Calculated properties

cubic CdS (110)/cubic Ge (100) heterointerface, fit 2 by r2SCAN+rVV10 with HSE06 band edges → valence band lineup (CdS measured from Ge) -1.83 eV, conduction band lineup (CdS measured from Ge) -0.393 eV [measured: the interface of Ge with CdS: valence band offset 1.75 eV (in size, amorphous Ge on cleaved CdS, photoemission), conduction band offset 0 eV (in size, amorphous Ge on cleaved CdS, photoemission)]
Cm ScAl3N4(010) [wurtzite (11-20)] on I-42d CuGaS2(101) by r2SCAN+rVV10 with HSE06 band edges → valence band lineup (ScAl3N4 measured from CuGaS2) -1.48 eV, conduction band lineup (ScAl3N4 measured from CuGaS2) 1.38 eV